According to hybrid DFT (HSE06), Sb migration by the interstitial mechanism in InGaAs2 (ordered zinc-blende, charge +1) (remark: The search reached its limit of time before it had tried every likely hop, so a lower path is likelier than usual) has a migration barrier (along [1 0 0]) of 1.00 eV.
According to r2SCAN with HSE06 band edges, a substitutional Cl impurity at the O site in Ruddlesden–Popper Ba₃Sn₂O₇ (site 4e at 0 0 0.31) has a transition level above valence band (+1/0) of 3.52 eV and a transition level below conduction band (+1/0) of 0.02 eV.
According to r2SCAN+rVV10, a random solid solution of Ru₀.₇₅Bi₁.₂₅Te₃ (space group R3̄m) has a mixing energy of 34.9 meV/atom, an interaction parameter of 0.373 eV per shared site, a density of 8.01 g/cm³ and a volume above Vegard's law of -0.6 %.
At the r2SCAN+U level, the (010) surface of CrVO4-type iron phosphate (terminated by half a layer of Fe, with 2 O beneath) shows a moment within spheres of topmost atoms (Fe) of 3.83 μB.
According to hybrid DFT (HSE06), a vacant P site in zinc-blende gallium phosphide (remark: v_P(-3) can rearrange into a lower defect; v_P can rearrange into a lower defect; a lower state of v_P(-3) may be missing) has a net spin moment (charge -3) of 0 μB.
At the hybrid DFT (HSE06) level, the (010) surface of BaY₂NiO₅ (space group Immm) (terminated by 2 O, with BaY₂NiO beneath, from the bulk band edges) shows an electron affinity of 2.53 eV.
At the DFT (r2SCAN) level, the (201̄) surface of NiPt₃B₂ (space group C2/m) (Pt-terminated, with PtB beneath) shows a surface energy of 1.45 J/m2.
According to r2SCAN+rVV10 with HSE06 band edges, a S-on-Te antisite defect in Sc₂TeS₂ (space group Immm) (in the growth that favours it most) has a formation energy with Fermi level in mid gap of 0.38 eV.
At the PBE0 level, the Al–vacancy complex (Al_La–Va_La) in hexagonal lanthanum oxide (space group P3̄m1) (remark: Al_La–v_La can rearrange into a lower defect) shows a binding energy (positive if they attract) (Al_La(0) + v_La(-3) → Al_La–v_La(-3)) of 0.28 eV.
According to DFT (r2SCAN), the (0001) surface of hexagonal dysprosium oxide (O-terminated, with Dy beneath, from the bulk band edges) (remark: 4f levels left out) has an ionization energy of 6.47 eV.
According to hybrid DFT (HSE06), the (101̄) surface of Na₃HoCl₆ (space group P2₁/c) (Cl-terminated, with Cl beneath, from the bulk band edges) (remark: 4f levels left out) has an ionization energy of 8.84 eV.
According to r2SCAN+rVV10 with HSE06 band edges, a substitutional Sn impurity at the In site in Cu₂InAlTe₄ (space group I4̄) (in the growth that favours it most) has a formation energy with Fermi level at valence band top (charge +1) of -0.04 eV, a formation energy with Fermi level at valence band top (charge 0) of 0.77 eV and a formation energy with Fermi level at valence band top (charge -1) of 1.93 eV.